Simulation summary

| formula | symmetry | theory | result |
|---|---|---|---|
| MgTaN₂ | I4₁/amd | r2SCAN meta-GGA | ⟨q_Bader⟩(Mg) 1.72 e; ⟨q_Bader⟩(Ta) 2.27 e; ⟨q_Bader⟩(N) -1.99 e |
| half-Heusler LuNiBi | - | r2SCAN meta-GGA | ⟨q_Bader⟩(Lu) 1.57 e; ⟨q_Bader⟩(Ni) -0.84 e; ⟨q_Bader⟩(Bi) -0.73 e |